Crystal	Space group	Functional	Result
cubic Sc₂CoPt	Fm-3m, cubic	r²SCAN	magnitude of the Co spin magnetic moment with spin-orbit coupling 1.58 Bohr magnetons; magnitude of the Pt spin magnetic moment with spin-orbit coupling 0.15 Bohr magnetons; net spin moment with SOC 1.04 μB per formula unit
tetragonal UAl₂Si	P4/mmm, tetragonal	r²SCAN	magnitude of the U spin magnetic moment with spin-orbit coupling 1.83 Bohr magnetons
orthorhombic NiPd₆Au₂	Fmmm, orthorhombic	r²SCAN	magnitude of the Ni spin magnetic moment with spin-orbit coupling 1.26 Bohr magnetons; magnitude of the Pd spin magnetic moment with spin-orbit coupling 0.16 Bohr magnetons; net spin moment with SOC 2.19 μB per formula unit
ScPuBr5	P21/m	r²SCAN+rVV10	magnitude of the Sc spin magnetic moment with spin-orbit coupling 0.29 Bohr magnetons; magnitude of the Pu spin magnetic moment with spin-orbit coupling 5.03 Bohr magnetons; net spin moment with SOC 5.86 μB per formula unit